Computed values

[hybrid DFT (HSE06)] diamond (C), point defect F_C: nearest-neighbor F-C distance (charge state +1) = 1.39 angstrom, fluorine displacement from the lattice site in the +1 charge state = 0.37 angstrom, nearest-neighbor F-C distance (charge state 0) = 1.33 angstrom, fluorine displacement from the lattice site in the 0 charge state = 0.43 angstrom, nearest-neighbor F-C distance (charge state -1) = 1.30 angstrom, fluorine displacement from the lattice site in the -1 charge state = 0.49 angstrom